DFT results

Formula  Space group  Case  Method  Result
GeSi$_{5}$  P3m1, #156  -1.2% uniaxial strain along [11-20]  PET-MAD-S 1.6 (machine-learned potential)  strain energy E$_{s}$ 1.301 meV/atom; applied uniaxial stress (σ > 0 for tension) -1.734 GPa
Ru$_{4}$W$_{3}$Ta$_{2}$  P$\bar{3}$m1, #164  -  PBEsol  average volume per atom 15.3 Å3/atom
Ti$_{2}$U  Fd$\bar{3}$m, #227  -  LDA  density of electronic states g(E) within roughly 0.2 eV on either side of the Fermi level 2.103 states/eV per atom
RhCaO  P4$_{2}$/mmc, #131  -  LDA  density of electronic states g(E) within roughly 0.2 eV on either side of the Fermi level 0.855 states/eV per atom